Calculated properties

harmonic transition-state theory on RPBE//rev-vdW-DF2 gives the decomposition of adsorbed Ru(acac)3 to adsorbed Ru(acac)2 and adsorbed acetylacetonate on the ruthenium (10-15) surface precovered with 5.9 oxygen atoms per square nanometer (1.69 nm² cell, acac: acetylacetonate) (remark: the layer rearranges into a higher form than its reference, and a lower one may exist; the search may have missed a lower arrangement of the layer; may be too fast, as any rise to the separated fragments isn't counted) a log10(reaction probability per collision from the gas) at 300 °C, site blocking by the layer ignored of -28.4.